First-principles data

the gas-phase reaction Rh(thd)3 + H2 → RhH(thd)2 + Hthd (thd: 2,2,6,6-tetramethyl-3,5-heptanedionato) was studied in transition-state theory on ωB97M-V//PBE0-D3(BJ) (remark: not checked against measurements; oxidative addition wasn't searched), where its log10 k_eff (s⁻¹) per molecule at 100 Pa co-reactant pressure and 200 °C equals -12.3, its log10 k_eff (s⁻¹) per molecule at 100 Pa co-reactant pressure and 300 °C equals -9.3 and its log10 k_eff (s⁻¹) per molecule at 100 Pa co-reactant pressure and 400 °C equals -7.2. Within PBEsol ΔSCF on r2SCAN+rVV10 geometries, a surface Hf atom (bonded to 6 O, and to N of the adsorbate; 1.5 Å below the adsorbate-free surface's top heavy atom) beside intact adsorbed SiMe3(NMe2) on HfO₂(1̄11) (monoclinic, hydroxylated, 2.3 terminal OH nm⁻² + 2.3 bridging OH nm⁻²) (surface coverage 0.76 nm⁻²) (remark: its lab check passed, but had no case like this; less sure for a transition metal in a compound) is found to have a Hf 4f7/2 binding energy shift relative to the substrate peak of 0.19 eV. Within DFT (r2SCAN), a Ga atom (bonded to 4 O; to 5 O without the defect; 2.57 Å from the defect) at an O vacancy (charge 0; the missing O was bonded to 2 Ga and 2 Zn; nearest metals Ga at 1.2 Å, Zn at 1.8 Å, Zn at 1.9 Å, Ga at 2.6 Å and Ga at 2.9 Å) in amorphous InGaZnO4 of low density (5.53 g/cm³) (remark: such values missed their lab check; a learned potential made the glass) is found to have a gallium-71 quadrupolar coupling C_Q of 11.4 MHz and a ηQ of 0.11. Within r2SCAN+rVV10, the reaction Co* + 2 Cl* + 2 NH3(g) → Co vacancy + CoCl2(NH3)2(g) at a top Co atom (originally bonded to 5 Cl) on CoCl2(10-14) (1.49 nm² cell) (remark: not checked against measurements; another spin state is close in energy) is found to have an energy change of the overall reaction per etched atom of 0.50 eV. Within CCSD(T)//ωB97X-D3(BJ), the gas-phase dissociative ionization e⁻ + SnHF → SnH + F⁺ + 2 e⁻ (remark: not checked against measurements) is found to have a thermochemical threshold at 0 K of 22.27 eV. a free-standing (001) film of 6 cation layers cut from polar orthorhombic (Pca21) ZrO2 (polar axis c, with 1 × (NH2⁻ added on the positive face and H⁺ added on the negative face) per 27 Å² cell) was studied in r2SCAN+rVV10 (remark: the same calculation in HSE06 missed its lab check; sensitive to the arrangement of H; the k-mesh can miss a band edge), where its E_vac − E_VBM(bulk) at the positive polar surface equals 5.48 eV and its bulk-referenced ionization potential of the negatively polarized surface equals 6.82 eV. Within DFT (r2SCAN), oxygen vacancy near the a-SiO₂/a-InGaZnO₄ interface (model 2) (5.4 Å into the amorphous SiO2 from interface 1, total charge 0, reaction: Si-Si + H2O → Si-OH + H-Si) (remark: one path at one site in one model; may include a change elsewhere in the stack; not checked against measurements) is found to have a forward activation energy of 2.42 eV, an activation energy for the reverse reaction, Ea,r of 2.47 eV and an energy of reaction (final minus initial state) of -0.05 eV. A substitutional Cu dopant in bcc Fe (Im3̄m, cubic) was studied in RPBE (remark: this method missed its lab check), where its one third of the trace of the isotropic elastic dipole tensor, Tr(P)/3 (positive if the defect expands the lattice) equals 3.7 eV. Within harmonic transition-state theory on optB88-vdW//rev-vdW-DF2, *CH₃NCH₂ → *CH₃NCH + *H on Al₃Ta(110) (Al-terminated) (remark: the same calculation in rev-vdW-DF2 missed its lab check on barriers; a lower minimum than the products' lies just after the saddle) is found to have a log10 of the reverse rate constant in s⁻¹ at 300 °C, per site at unit coverages of 8.1. N at the bcc Mo Σ13 (510)[001] symmetric tilt boundary (one solute per 0.76 nm² of boundary area) was studied in DFT (r2SCAN) (remark: not checked against measurements), where its segregation energy of the interstitial solute to the free surface, referenced to an interstitial site in bulk Mo, most favourable site on either fracture surface (negative favours segregation) equals -2.98 eV. gaseous PH2(OH) (name: hydroxyphosphine) was studied in binary-encounter-Bethe (BEB) theory on Hartree-Fock orbitals with an ωB97M-V threshold (remark: not checked against measurements), where its electron-impact total ionization cross section (TICS) at 70 eV equals 5.79 Å², its electron-impact total ionization cross section (TICS) at 100 eV equals 5.64 Å², its electron-impact total ionization cross section (TICS) at 200 eV equals 4.48 Å², its electron-impact total ionization cross section (TICS) at 500 eV equals 2.63 Å² and its electron-impact total ionization cross section (TICS) at 1000 eV equals 1.60 Å². a slab model of the orthorhombic Pca21 Hf₀.₅Zr₀.₅O₂ (111) surface (free-standing, 6 cation layers) (1×2 slab, polar along c, layer-by-layer Hf/Zr ordering, each 91 Å² cell carrying 2 added OH⁻ on its positive face and as many H⁺ on its negative face) was studied in r2SCAN+rVV10 (remark: not checked against measurements), where its average bond length of 2-fold coordinated O at the positive polar surface equals 2.02 Å, its mean Bader charge qB of μ_2-O at the surface on the positive side of the polarization equals -1.28 e, its average bond length of 3-fold coordinated O at the positive polar surface equals 2.18 Å, its mean Bader charge qB of μ_3-O at the surface on the positive side of the polarization equals -1.33 e, its average bond length of 4-fold coordinated O at the positive polar surface equals 2.19 Å and its mean Bader charge qB of μ_4-O at the surface on the positive side of the polarization equals -1.35 e. A substitutional W dopant in Nb (Im3̄m, cubic) was studied in LAK + defect scattering theory, where its residual resistivity per atomic percent in the dilute limit equals 0.496 μΩ cm per at.%. Within r2SCAN-D4/SMD//B3LYP-D4, the aqueous cleavage of the Si-H bond of SiH(SiH3)2-H (a cluster model of silicon) by HCl (3 further explicit waters, etchant at 1 mol/L, its parts already together, direct path with no adduct) (remark: this method missed its lab check) is found to have a ΔG‡ at 25 °C (maximum rise in G from the reactants or any prior minimum) of 97.8 kJ/mol and a log10 of the pseudo-first-order Eyring rate constant per bond in s⁻¹ at 25 °C and 1 mol/L preassociated etchant of -4.3. Within RPBE//r2SCAN+rVV10, the etch step (*O)3SiF + HCl(g) → (*O)2SiClF + *OH (HCl breaking the Si-O back bond) on non-crystalline SiO₂ with free OH at an areal density of 1.4 nm⁻² (at the Si atom initially bonded to one F (1.58 Å) and three O (1.63, 1.63, 1.65 Å), 1.65 Å bond cleaved, 1.45 nm² surface cell) (remark: not checked against measurements; one patch of a glass that a learned potential made; one site of one small amorphous model; the surface is metastable, as it has a lower form) is found to have an adsorption energy ΔE_ads of the unreacted species (more negative = more strongly bound) of 0.16 eV. A C atom (bonded to 3 H and N; one of 8 alike) of intact adsorbed Ti(NMe2)4 on bare Si(100), with buckled dimers (p(2×2)) (coverage 0.85 per nm²) was studied in PBEsol ΔSCF on r2SCAN+rVV10 geometries (remark: not checked against measurements; partly dissociated, with a bond stretched by over 18%), where its C 1s core-level shift with respect to C bound to 3 H and N in gaseous Ti(NMe2)4 equals -0.20 eV. TiOF₄²⁻ (aq) (square pyramidal, singlet) was studied in ωB97M-V/SMD//B3LYP-D4 with 12 explicit outer waters, where its net IAO charge on the outer-sphere waters equals -0.45 e. the gas-phase protolysis InF3 + HI → InF2I + HF was studied in CCSD(T)//ωB97X-D3(BJ), where its ΔH_rxn at 298 K equals -98.0 kJ/mol. the gas-phase dissociation IrCp(CO)(NCMe)⁺ → IrCp(NCMe)⁺ + CO (NCMe: acetonitrile) was studied in ωB97M-V//ωB97X-D3(BJ) (remark: not checked against measurements; far from the other functionals), where its dissociation energy (T = 0 K) equals 2.25 eV. Within PBEsol on HSE06 geometries, a Si dangling bond (backed by two N and one O) (charge -1; 0.2 Å into the amorphous Si3N4 from the interface; nearest its centre are Si at 0.0 Å, O at 1.7 Å and N at 1.7 Å) in a stack of SiO₂ on the Si₃N₄ substrate (remark: atoms' shifts narrowly missed their lab check; one small model of the interface) is found to have an initial-state Si 2p binding energy shift due to the defect, for a single atom 0.0 Å from the defect centre of -1.30 eV, an initial-state O 1s binding energy shift due to the defect, for a single atom 1.7 Å from the defect centre of -1.04 eV, an initial-state N 1s binding energy shift due to the defect, for a single atom 1.7 Å from the defect centre of -0.77 eV, an initial-state O 1s binding energy shift due to the defect, for a single atom 2.7 Å from the defect centre of -0.10 eV, a defect-induced initial-state Si 2p binding-energy shift for one atom 2.8 Å from the defect center (lower-valued of 2 site types at that distance) of -1.29 eV and a defect-induced Si 2p BE shift without final-state effects (one atom 2.8 Å from the defect center, higher signed value of the 2 site types there) of -0.62 eV. The reaction HfCp(NMe2)3 → C11H22HfN3* + H* (by C-H scission; HfCp(NMe2)3 = (cyclopentadienyl)tris(dimethylamido)hafnium) at a full inhibitor layer of HCOOH (bound by HCOOH → CHO2* + ½ H2; 6.7 per nm²) on bare copper(111) (in-plane cell area 1.48 nm², pressure of the gas 10 Pa) was studied in transition-state theory on rev-vdW-DF2//r2SCAN+rVV10 (remark: not checked against measurements; an unconfirmed saddle; assumes that the H is carried off; the inhibitors move aside, over an unknown barrier; with estimated vibrations), where its log10(net TOF / s⁻¹) at 150 °C, without competing reactions equals -0.1, its log10(net TOF / s⁻¹) at 250 °C, without competing reactions equals -0.6 and its log10(net TOF / s⁻¹) at 350 °C, without competing reactions equals -0.9. Within ωB97M-V//ωB97X-D3(BJ), gaseous B(OH)2 (name: dihydroxoboron) is found to have a B 2s contribution to the orbital occupied by the extra electron at the optimized anion geometry of 38 %, a B 2p contribution to the orbital occupied by the extra electron at the optimized anion geometry of 29 %, an O 2p contribution to the orbital occupied by the extra electron at the optimized anion geometry of 13 %, a portion of the geometry-optimised anion's extra-electron orbital falling outside the shells occupied in the free atoms of 17 % and an RMS radius of the excess-electron orbital in the relaxed anion of 1.9 Å. Within optB88-vdW//r2SCAN+rVV10, the reaction IMe → C5H7N2* + H* (by C-H scission, with the H going to the surface's N; IMe = 1,3-dimethylimidazol-2-ylidene) on clean TiN(100) surface (1.16 nm² supercell) (remark: r2SCAN+rVV10 missed its lab check on barriers) is found to have an activation energy Ea referenced to the adsorbed state of 1.07 eV and a TS energy relative to separated reactants of -0.46 eV. Within DFT (r2SCAN), the asymmetric 25.3° tilt grain boundary about [0001], (1 -1 0 0)/(7 -4 -3 0) in hcp Ru is found to have an interfacial excess volume per unit area of 0.33 Å and a nearest-neighbor Ru-Ru distance (shortest) of 2.22 Å. Within hybrid DFT (HSE06), a Ga-on-Zn substitution in ZnSe (remark: a further charge may be stable; this method missed its lab check) is found to have a highest stable charge q of 1 e and a lowest stable defect charge state of 0.00 e. Within HSE06 on r2SCAN geometries, an O atom (bonded to 1 In and 2 Ga; 3.40 Å from the defect) at interstitial H (charge +1; as a hydroxyl; nearest metals Zn at 2.5 Å, In at 2.6 Å, Ga at 2.6 Å, In at 3.3 Å and Ga at 3.4 Å) in amorphous 4:2:3 indium-gallium-zinc oxide (remark: such values missed their lab check; a learned potential made the glass; includes a lasting rearrangement of the glass) is found to have an oxygen-17 quadrupolar coupling C_Q of 6.27 MHz. Within DFT (r2SCAN), an O atom (bonded to 1 In and 3 Zn; 2.92 Å from the defect) at an O vacancy holding one H (charge +1; as H on metal; the missing O was bonded to 2 In and 2 Zn; nearest metals In at 2.1 Å, Zn at 2.2 Å, Zn at 2.6 Å, In at 2.6 Å and Zn at 3.3 Å) in amorphous oxide of In and Zn in the atomic ratio 2:1 (remark: such values missed their lab check; a learned potential made the glass) is found to have an oxygen-17 quadrupolar coupling C_Q of -1.68 MHz and a ηQ of 0.59. Within r2SCAN+rVV10, free-standing 2H-WSe₂ monolayer with an adsorbed Ni atom (remark: not checked against measurements) is found to have a formation energy of the neutral defect relative to bulk fcc Ni of 2.25 eV. the gas-phase dissociative electron attachment e⁻ + PO(OH)2 → P(OH)2⁻ (as loosely held pieces) + O was studied in ωB97M-V//ωB97X-D3(BJ) (remark: not checked against measurements; a ground state's spin is unsure), where its thermochemical threshold at 0 K equals 4.82 eV. gaseous MnBr(CO)2 (name: bromodicarbonylmanganese) was studied in ωB97M-V//ωB97X-D3(BJ) (remark: not checked against measurements; spin-contaminated), where its electron affinity at the fixed neutral geometry equals 1.21 eV. the gas-phase ion-pair formation e⁻ + Mo(vinyl)F5 → MoF5⁻ + C2H3⁺ + e⁻ was studied in PBE0-D3(BJ)//ωB97X-D3(BJ) (remark: not checked against measurements), where its thermochemical threshold at 0 K equals 6.89 eV. Within DFT (r2SCAN), 2D In₂Se₃ (monolayer, structure type α-In₂Se₃) (ε_biaxial = -2%, homogeneous +P to −P switching, clamped cell) (remark: not checked against measurements) is found to have a switching barrier of 35.71 meV per 5-atom cell.